Simulation summary

Calculations on a free-standing (101) film of 8 cation layers cut from polar orthorhombic (Pca21) Hf0.5Zr0.5O2 (polar axis c, Hf and Zr in alternate planes, with 5 H2O taken up on each face per 37 Å² cell) with r²SCAN+rVV10 (remark: the same calculation in HSE06 missed its lab check; some molecules are loosely bound and turn easily; sensitive to the arrangement of H; the k-mesh can miss a band edge) yield an ionisation potential from the bulk valence band maximum at the positively polarised face of 4.62 eV and an ionization energy (IE) from the bulk VBM at the face with negative polarization charge of 8.34 eV.

Calculations on a free-standing (111) film of 5 cation layers cut from polar orthorhombic (Pca21) ZrO2 (polar axis c, at -1.5% biaxial strain, with 1 × (OH⁻ added on the positive face and H⁺ added on the negative face) per 44 Å² cell) with r²SCAN+rVV10 (remark: the same calculation in HSE06 missed its lab check; sensitive to the arrangement of H; the k-mesh can miss a band edge) yield an ionisation potential from the bulk valence band maximum at the positively polarised face of 6.81 eV and an ionization energy (IE) from the bulk VBM at the face with negative polarization charge of 6.59 eV.

With r²SCAN+rVV10, we obtain for a freestanding (110)-oriented tetragonal HfO2 (P42/nmc) thin film with a thickness of 4 cation layers (H2O adsorbed on both surfaces at 2 per 26 Å² each, indexed to lattice parameters 3.6, 3.6 and 5.2 Å) (remark: the same calculation in HSE06 missed its lab check; sensitive to the arrangement of H; the k-mesh can miss a band edge) an ionisation potential from the bulk valence band maximum averaged over the two faces of 5.83 eV.